DFT results

Q: What does HSE06 on r2SCAN geometries give for an O atom (neighbours Ga at 1.83 Å (which has 4 O), Zn at 2.05 Å (5 O), Zn at 2.06 Å (4 O), In at 2.20 Å (6 O); 3.7 Å from the defect) at an O vacancy holding one H (charge +1; as H on metal; the missing O was bonded to 2 In, 1 Ga and 1 Zn; nearest metals In at 1.8 Å, Zn at 2.2 Å, Ga at 2.2 Å, In at 2.5 Å and Zn at 3.4 Å) in amorphous 1:3:6 indium-gallium-zinc oxide (remark: such values missed their lab check; a learned potential made the glass; includes a lasting rearrangement of the glass)?
A: The C_Q(¹⁷O) is -3.53 MHz and the quadrupolar asymmetry parameter η_Q is 0.56.